{"compound": "cubic SiGe", "space_group": "F4̄3m", "system": "Hf interstitial migration, ordered zinc-blende, q=+1, unpaired electrons: 3", "method": "r²SCAN", "remark": "If the spin changes on the way, to 1 unpaired electrons, the barrier in r2SCAN could be as low as 1.88 eV; If the spin changes on the way, to 1 unpaired electrons, the barrier in HSE06 could be as low as 1.95 eV", "E_mig for 3D diffusion [eV]": 2.15}